DFT results

formula, space group, theory, result
scheelite-type europium orthovanadate, -, r²SCAN, highest phonon frequency 878 cm-1; highest longitudinal phonon frequency at gamma 877 cm-1; mean phonon frequency 370 cm-1; Debye temperature of the mean phonon frequency 710 K; widest phonon gap 230 cm-1; zero point energy 68.9 meV/atom
AgInP2Se6, P-31c, r2SCAN+rVV10, highest phonon frequency 458 cm-1; mean phonon frequency 172 cm-1; Debye temperature of the mean phonon frequency 330 K; widest phonon gap 115 cm-1; zero point energy 32.0 meV/atom; isochoric specific heat at 298 K 0.303 J/(g K)